DFT results

Ag2CdGeTe4 [I-4, no. 82]
functional: r2SCAN, intrinsic part, bands filled at 300 K
spin-Hall conductivity (SHC) at the r²SCAN level: 1 ħ/e S/cm
unconventional spin Hall conductivity (r²SCAN, spin polarisation along the spin flow): 1 ħ/e S/cm

NbGaGe [Cmcm, no. 63]
functional: r2SCAN+rVV10
shear modulus: 99 GPa
modulus of elasticity: 242 GPa